Calculated properties

With PET-MAD-S 1.6 (machine-learned potential), we obtain for Cd3ZnSe3Te (Pm) (-2.4% biaxial strain in the (010) plane) (remark: without LO-TO splitting) a highest Γ-point phonon frequency of 218 cm⁻¹.
Calculations on SrZn2Ge2 (#12) with SCAN (remark: doubtful: it includes the strain energy of another functional's geometry) yield a heat of formation of -0.41 eV/atom.
Calculations on ScTi5 (#189) with HSE06 yield a heat of formation of 0.03 eV/atom.
With r2SCAN, we obtain for ZrSnO4 (#14) a mass per unit volume of 6.043 g cm⁻³, a mean distance to the closest neighbouring atom of 2.070 Å, a lattice constant a of 5.817 Å, a b of 4.816 Å, a cell parameter along the c axis of 5.794 Å and a lattice parameter β (conventional cell) of 112.0 °.
With r2SCAN, we obtain for IrPtGe (#216) a cell volume per atom of 16.0 Å3/atom.
Calculations on MgYPt4 (#216) (keeping the MgYNi4 lattice) with PBEsol yield a lowest zone-centre optic mode frequency (negative when imaginary) of -77.63 cm⁻¹.
Calculations on CoGa (R-3m) with PET-OMAD-S (machine-learned potential) yield a bulk modulus B of 181 GPa.
Calculations on NiPtAl2 (#123) with GAM (remark: without LO-TO splitting) yield a highest Γ-point phonon frequency of 351 cm⁻¹.
Calculations on Fe2NiB2 (#10) with PBEsol yield an average DOS within approximately ±0.4 eV of the Fermi level of 0.933 states/eV per atom, a spin polarisation of the electronic states near the Fermi level of -39.08 % and a maximum spin magnetic moment on a single atom of 1.377 μ_B.
Calculations on LaYRhGe (Amm2) with mBEEF yield a heat of formation of -0.92 eV/atom.
With HISS, we obtain for ZrFe4Au (F-43m) (-0.5% biaxial strain in the (001) plane) a calculated bandgap of 0.00 eV.
With HSE06, we obtain for SrB2PtO6 (R-3) (+1% biaxial strain in the (11-20) plane) a calculated minimum direct band gap of 4.173 eV.